the reaction SiH2I2* → SiHI2* + H* on Si-terminated tetragonal MoSi2(112) precovered with 8.1 Cl per nm², 1.24 nm² cell; rev-vdW-DF2 (remark: the layer has a lower arrangement that the search missed; the surface itself rearranges; the layer rearranges into a higher form than its reference, and a lower one may exist; may include a further rebuilding of the surface); Si-H bond length in the transition state (breaking bond) 1.71 Å; absolute value of the transition-state imaginary frequency, frozen slab 53 cm^-1; Q$_{ads}$^TS (Bader, net) -0.19 e; zero-point energy contribution to the forward activation barrier -0.07 eV
OsAl (#221), vacancy-mediated migration of vanadium, Al sublattice, paired with V_Al, rich limits at the elemental references or the onset of spontaneous vacancy formation, other compounds not considered; PBEsol on r²SCAN geometries (remark: the same calculation in r2SCAN missed its lab check; a lower, disordered structure isn't counted; diffusion in real samples may be far faster); diffusion activation energy at the equilibrium vacancy concentration under Os-rich conditions 6.95 eV; diffusion activation energy at the equilibrium vacancy concentration under Al-rich conditions 7.66 eV
HfZrO$_{4}$ (#7), defect pair of the O vacancy and H at an interstitial site, on the O sublattice with 2 Hf and 2 Zr neighbours, average bond length 2.19 Å, total magnetization 1 μB for q = 0 and 0 μB for q = -1, in a metastable structure at q = 0; DD-r²SCAN (remark: one charge is never the lowest (negative U)); configuration-coordinate difference ΔQ between the q = 0 and q = -1 equilibrium geometries 2.59 amu^½ Å; largest atomic displacement between the 0 and -1 charge states 0.70 Å
(2×1) Si(100) with one chlorine atom chemisorbed on each atom of the surface dimers, etch step (*O)2(*SiCl)SiCl + Cl2(g) → (*O)2SiCl2 + *SiCl2 (Cl2 breaking the Si-Si dimer bond; O inserted in two of its back bonds), 1.18 nm² supercell; rev-vdW-DF2//r²SCAN+rVV10 (remark: r2SCAN+rVV10 missed its lab check on barriers; a lower path may exist); energy barrier from the adsorbed reactants to the transition state 0.61 eV; transition-state energy relative to the separated reactants 0.46 eV; activation energy of the reverse reaction 3.16 eV; overall activation barrier ΔE‡ (largest uphill difference between any state and a subsequent one) 0.61 eV
CuAl$_{2}$ (#140), vacancy-mediated migration of Sc, on the Al sublattice, in a pair with one Al vacancy; optB86b-vdW on r²SCAN geometries (remark: not checked against measurements; an upper bound; activation energies built on it missed their lab check); in-plane migration barrier, (110) plane 1.59 eV; upper bound on the 3D migration barrier 2.28 eV; highest transition-state energy among the impurity hops, referenced to the ground-state impurity–vacancy complex 1.43 eV
amorphous ternary oxide containing indium and zinc in a mole ratio of 2 to 1, nearest metal to an H on metal at an O vacancy holding two H (charge 0); HSE06 on r²SCAN geometries (remark: such values missed their lab check, which had only other elements; a learned potential made the glass; some sites aren't minima in HSE06; some sites include a lasting rearrangement of the glass); mean absolute ¹¹⁵In NQCC (C_Q) for 12 sites occupied by In 250 MHz; smallest absolute ¹¹⁵In quadrupole coupling constant C_Q among 12 sites where the atom is In 64 MHz; maximum magnitude of the ¹¹⁵In quadrupolar coupling constant C_Q over 12 In sites 412 MHz; spread (1 s.d.) in the absolute value of the nuclear quadrupole coupling constant C_Q of ¹¹⁵In among 12 sites where the atom is indium 105 MHz; ¹¹⁵In quadrupole coupling constant magnitude C_Q averaged over the 6 sites where the ¹¹⁵In bonds to 4 O and 1 H 214 MHz; ¹¹⁵In quadrupole coupling constant magnitude C_Q averaged over the 5 sites where the ¹¹⁵In bonds to 5 O and 1 H 320 MHz
the reaction Al(N(CH3)2)2(Cp)* → Al(N(CH3)2)(Cp)* + N(CH3)2* on Al-terminated NiAl(100); rev-vdW-DF2 (remark: this method puts whole depositions too far uphill; an adsorbate's ring lies on the surface, and has nearly left its metal); reaction energy for separately adsorbed reactants and products -0.15 eV
gas-phase insertion pathway from Sn(CH$_{3}$)$_{4}$ + SiF$_{2}$ to Sn(SiF$_{2}$CH$_{3}$)(CH$_{3}$)$_{3}$; ωB97M-V//ωB97X-D3(BJ); κ$_{Eckart}$ (highest TS, 100 °C) 1.1; κ$_{Eckart}$ (highest TS, 200 °C) 1; κ$_{Eckart}$ (highest TS, 300 °C) 1; κ$_{Eckart}$ (highest TS, 400 °C) 1
amorphous ternary oxide containing gallium and zinc in a mole ratio of 1 to 5, O atom (bonded to 4 Zn at 1.92 to 2.12 Å), undefected host, quenched structure no. 4; r²SCAN (remark: such values missed their lab check; a learned potential made the glass); ¹⁷O QCC (C_Q) 1.54 MHz; EFG asymmetry parameter η 0.20
the gas-phase ion-pair formation e⁻ + AlMe2(hmds) → AlMe(hmds)⁺ (rearranged) + CH3⁻ + e⁻, hmds: bis(trimethylsilyl)amido; B2GP-PLYP-D3(BJ)//ωB97X-D3(BJ) (remark: not checked against measurements); 0 K thermochemical limit for the reaction 8.92 eV
amorphous ternary oxide containing indium and gallium in a mole ratio of 1 to 1, O atom (bonded to 1 In and 2 Ga at 1.88 to 2.27 Å), undefected host, quenched structure no. 7; r²SCAN (remark: such values missed their lab check; a learned potential made the glass); ¹⁷O QCC (C_Q) 6.70 MHz; EFG asymmetry parameter η 0.09
MgF$_{2}$(110), ligand transfer F* + SnCl4 → Cl* + SnFCl3, which hands Cl to a top Mg atom (originally bonded to 5 F), surface unit cell of 1.58 nm²; transition-state theory on RPBE//r²SCAN+rVV10 (remark: r2SCAN+rVV10 missed its lab check on barriers; a higher saddle may lie on the way; a lower path may exist; the products lie above the transition state; the saddle may be that of another motion); log10 of the reaction rate per free site (s⁻¹) from the gas at 1 Torr and 150 °C -12.7; log10 of the reaction rate per free site (s⁻¹) from the gas at 1 Torr and 250 °C -10.3; log10 of the reaction rate per free site (s⁻¹) from the gas at 1 Torr and 350 °C -8.6
an O vacancy near the interface of SiO2 on the polar faces of 4H-SiC, 5.2 Å into the amorphous SiO2 from interface 1, the Si face, (0001), of 4H-SiC against SiO2, total charge 0, reaction: Si-Si + a free H atom → Si• + H-Si, or a bridge of H; r²SCAN + transition-state theory with a kT/h prefactor (remark: one path at one site in one model; more than one step, with one saddle converged; not checked against measurements); log10(k$_{reverse}$ [s⁻¹]) at 125 °C, incl. ZPE -9.3; log10(k$_{reverse}$ [s⁻¹]) at 400 °C, incl. ZPE 0.0
F-terminated α-Al$_{2}$O$_{3}$(0001) (15.3 F/nm²), ligand transfer F* + AlCl(CH3)2 → CH3* + AlFCl(CH3), which hands CH3 to a top Al atom (originally bonded to 3 O and 3 F; already with 2 CH3 in place of as many F), surface unit cell of 1.37 nm²; r²SCAN+rVV10 (remark: a surface atom is also pulled from its site; other bonds change too); ZPE correction to the reaction energy (separated reactants → separated products) -0.01 eV
monoclinic HfO2 (P21/c), interstitial Fe, charge +2, 2 unpaired electrons, no free-carrier scattering, 1e20 defects/cm³; r²SCAN + T-matrix and Boltzmann transport (remark: this method missed its lab check on dopants that give free carriers; the defect's scattering is probably a little low; leaves out scattering by the defect's spin or reorientation; the host's anharmonic force constants fit less well than usual); average phonon-defect relaxation rate 1/τ at 1.5 THz, force-constant change only 3.7 ns⁻¹; average phonon-defect relaxation rate 1/τ at 2 THz, force-constant change only 9.4 ns⁻¹; average phonon-defect relaxation rate 1/τ at 3 THz, force-constant change only 42 ns⁻¹; average phonon-defect relaxation rate 1/τ at 4 THz, force-constant change only 71 ns⁻¹; average phonon-defect relaxation rate 1/τ at 6 THz, force-constant change only 110 ns⁻¹; average phonon-defect relaxation rate 1/τ at 8 THz, force-constant change only 96 ns⁻¹
low quartz (SiO$_{2}$), defect pair of C replacing O and K at an interstitial site, total spin moment of 0 μB in the +3 charge state and 1 μB in the +2 charge state; DD-r²SCAN (remark: it has rearranged away from the named sites; the same atoms are lower as another defect; the pair isn't bound at some charges; an unsure charge correction; one vibration describes it poorly; such values missed their lab check); Huang–Rhys factor in charge state +3, starting from the geometry of charge state +2 110; ħω_eff, charge state q = +3, along the +3/+2 configuration coordinate 18 meV; Huang–Rhys factor in charge state +2, starting from the geometry of charge state +3 67; ħω_eff, charge state q = +2, along the +3/+2 configuration coordinate 33 meV; FWHM at 0 K of the luminescence from electron capture by a centre of charge +3 0.55 eV
CH$_{3}$CHCHC(CH$_{3}$)O adsorbed on the Al/Cu-terminated (001) surface of η2-CuAl, indexed with b < c < a; optB88-vdW//rev-vdW-DF2 (remark: the same calculation in rev-vdW-DF2 missed its lab check); adsorption energy (negative values indicate binding) -2.98 eV; energy of formation from CH$_{4}$(g), H$_{2}$O(g) and H$_{2}$(g) 2.33 eV
β-Si$_{3}$N$_{4}$(0001) with surface densities of 6.0 nm⁻² for NH$_{2}$ and 6.0 nm⁻² for NH, band of the Si-N stretch of NH bonded to Hf and Si (one mode per cell) at the reacting site after the step N-H* + Hf(MeCp)2Me(OMe) → N-Hf(MeCp)2(OMe)* + CH4, 1.5 nm² supercell; rev-vdW-DF2 (remark: such values missed their lab check in r2SCAN+rVV10; the product may have lower forms); harmonic wavenumber 852 cm^-1
hydroxyl-covered wurtzite-type ZnO(0001) bearing 5.6 bridge-bonded OH groups per square nanometer, surface O atom (bonded to H and 2 Zn; accepting an H bond from O; 0.2 Å above the adsorbate-free surface's top heavy atom) beside intact adsorbed SiHCl3, areal coverage of 0.92 per square nanometer; r²SCAN on r²SCAN+rVV10 geometries (remark: the slab has an unscreened polarization field; at best metastable, as a reacted form is lower; a bond of the surface opens); ground-state Bader charge of O -1.29 e; net Bader charge of the core-ionized oxygen atom, core-hole charge included -0.80 e
NbC (#225), vacancy-mediated migration of Pd, on the Nb sublattice, in a pair with one Nb vacancy; RPBE on r²SCAN geometries (remark: not checked against measurements; the ideal crystal is unstable in this method; activation energies built on it missed their lab check); migration energy for three-dimensional diffusion 3.69 eV; highest transition-state energy among the impurity hops, referenced to the ground-state impurity–vacancy complex 3.69 eV
reaction Al(C2H5)2(Cp)* → Al(C2H5)2* + (Cp)* on Al-terminated Ni2Al3(10-11); harmonic transition-state theory on rev-vdW-DF2 (remark: this method missed its lab check on barriers; an adsorbate's ring lies on the surface, and has nearly left its metal; the barrier may be too low, as DFT didn't follow the whole path); base-10 logarithm of the forward reaction rate constant in s⁻¹ at 200 °C 8.7; base-10 logarithm of the forward reaction rate constant in s⁻¹ at 300 °C 9.1; base-10 logarithm of the forward reaction rate constant in s⁻¹ at 400 °C 9.5
V$_{2}$AlC (#194), interstitial Zn diffusion; RPBE on r²SCAN geometries (remark: not checked against measurements); in-plane migration barrier, (001) plane 0.38 eV; upper bound on the 3D migration barrier 6.47 eV; transition-state solution energy of Zn, highest saddle, vs. elemental bulk Zn 3.16 eV
4H-SiC, defect pair of a Si-on-C antisite and vanadium replacing Si, 4H polytype, charge +2, spin 1/2, on the hexagonal site of C and the hexagonal site of Si, about Cs symmetry, nucleus: C with 4 Si at 1.86 to 1.89 Å, 4.03 Å from the atom with the most spin; DD-PBE0 on HSE06 geometries; carbon-13 contact hyperfine coupling 5.43 MHz; b(¹³C) (where A∥ = a + 2b) 0.96 MHz; site spin magnetisation (Voronoi-cell integration) 0.008 electrons
gaseous Ru(acac)(cod), name: (acetylacetonato)(1,5-cyclooctadiene)ruthenium; binary-encounter-Bethe (BEB) theory on G0W0 levels//ωB97X-D3(BJ) (remark: not checked against measurements); peak value of the total electron ionisation cross-section Q$_{ion}$ 46.2 Å²; electron energy E$_{max}$ at peak ionization cross section 73 eV